Simulation summary

Bi2In4S9 (100)/Bi2O2Se (103)
functional: r2SCAN+rVV10
interface separation energy: 0.420 J/m²
shortest film–substrate distance: 2.60 Å
potential step due to the interface dipole: 1.36 eV

IrSi (011)/SnO2 (101)
functional: r2SCAN+rVV10
remark: this method failed a lab check: work of separation
interface separation energy: 2.13 J/m²

PtCoO2 (11-20)/cubic TaN (100), lattice match 2
functional: r2SCAN+rVV10
interface separation energy: 3.06 J/m²
shortest film–substrate distance: 2.04 Å
contact potential difference: 1.65 eV

Cs2PbCl6 (110)/InP (110)
functional: r2SCAN+rVV10
interface separation energy: 0.807 J/m²
shortest film–substrate distance: 2.10 Å
potential step due to the interface dipole: 0.490 eV

Nb2B3 (111)/Cu (100), lattice match 2
functional: r2SCAN+rVV10
interface separation energy: 3.35 J/m²
shortest film–substrate distance: 2.02 Å
contact potential difference: -0.315 eV

BeS (110)/CdP2 (010)
functional: r2SCAN+rVV10
interface separation energy: 0.458 J/m²
shortest film–substrate distance: 2.23 Å
potential step due to the interface dipole: 0.487 eV

tetragonal YSi2 (001)/BiSe2 (100)
functional: r2SCAN+rVV10
remark: this method failed a lab check: work of separation
interface separation energy: 1.15 J/m²

Hf (0001)/SnO (001)
functional: r2SCAN+rVV10
remark: this method failed a lab check: work of separation
interface separation energy: 1.63 J/m²

monoclinic HfO2 (10-1)/ZnTe (110)
functional: r2SCAN+rVV10
interface separation energy: 0.761 J/m²
shortest film–substrate distance: 1.85 Å
potential step due to the interface dipole: -0.907 eV

MnSe (100)/Rb2S3 (010)
functional: r2SCAN+rVV10
interface separation energy: 0.518 J/m²
shortest film–substrate distance: 2.65 Å
potential step due to the interface dipole: 2.80 eV

Fd-3m La2Zr2O7(110) on P63mc MgTe(11-20)
functional: r2SCAN+rVV10
interface separation energy: 0.626 J/m²
shortest film–substrate distance: 1.91 Å
potential step due to the interface dipole: -1.42 eV

Pm-3m BaSnO3(100) on P4/nmm LaOBr(001)
functional: r2SCAN+rVV10
interface separation energy: 0.456 J/m²
shortest film–substrate distance: 2.89 Å
potential step due to the interface dipole: 1.15 eV

Pd4S (001)/Ge2Sb2Te5 (0001)
functional: r2SCAN+rVV10
remark: this method failed a lab check: work of separation
interface separation energy: 1.81 J/m²

AgCl (100)/SnF4 (001)
functional: r2SCAN+rVV10
interface separation energy: 0.357 J/m²
shortest film–substrate distance: 2.42 Å
potential step due to the interface dipole: -1.23 eV

Pm-3n W(111) on R-3m MoB2(01-12)
functional: r2SCAN+rVV10
interface separation energy: 5.71 J/m²
shortest film–substrate distance: 2.20 Å
contact potential difference: 0.138 eV

BaNbO3 (100)/CaSe (100)
functional: r2SCAN+rVV10
remark: this method failed a lab check: work of separation
interface separation energy: 1.55 J/m²